β-strontium carbodiimide, interstitial Li, in the growth limit that most favours this defect | r2SCAN with HSE06 band edges (remark: further charges may be stable) | defect formation energy at the valence band maximum (q = +1) -2.58 eV | defect formation energy at the valence band maximum (q = -1) 5.08 eV
alpha-Zn2BaAs2 [No. 62], Ba-site Pr | r2SCAN with HSE06 band edges (remark: further charges may be stable; 4f levels left out) | (+1/0) charge transition level above the VBM 0.77 eV | (+1/0) charge transition level below the CBM 0.01 eV
potassium germanyl phosphate [No. 33], O-site N, site at 0.11 0.81 0.53, multiplicity 4, Wyckoff letter a | hybrid DFT (HSE06) | (0/−1) charge transition level above the VBM 2.41 eV | (0/−1) charge transition level below the CBM 3.23 eV
(001)-oriented NbTaSi2As2 surface [No. 99], As termination above Nb and, on the other side, As termination above Ta | DFT (r2SCAN) | averaged surface energy E_surf 0.94 J/m^2 | average isotropic surface stress (positive = tensile) 2.1 N/m
(10-11)-oriented sodium indate surface [No. 166], a half-occupied layer of Na termination above O | DFT (r2SCAN) | outward shift δz of outer Na atoms with respect to mid-slab -0.09 Å
C6H6N4O3Pb [P-1], S on O's site, site 2i at 0.19 0.34 0.51 | r2SCAN+rVV10 with HSE06 band edges (remark: further charges may be stable) | unpaired electron count at charge +1 1 | unpaired electron count at charge 0 0.00
As2Te3O11 [P-1], (010) surface, ending in O (out of AsTeO) over O, O, AsTe (out of AsTeO) and O, from the bulk band edges | hybrid DFT (HSE06) | E_vac − E_CBM 3.5 eV
Sc2AsS [R-3m], (10-11) surface, ending in Sc over As | DFT (r2SCAN) | WF 3.1 eV